Simulation summary

CdPdCa (Pnma), r2SCAN structure, axes b < a < c | r2SCAN + spin-orbit coupling | areal ballistic conductance for transport normal to the (111) plane 0.497 ×10¹⁵ S/m²
B2 RuSc (Pm-3m) | DFT-HSE06 (remark: not checked against measurements) | areal ballistic conductance for transport normal to the (001) plane 0.916 ×10¹⁵ S/m² | areal ballistic conductance for transport normal to the (110) plane 1.05 ×10¹⁵ S/m² | areal ballistic conductance for transport normal to the (111) plane 1.10 ×10¹⁵ S/m² | average Sharvin conductance per unit area over all plane orientations 1.03 ×10¹⁵ S/m²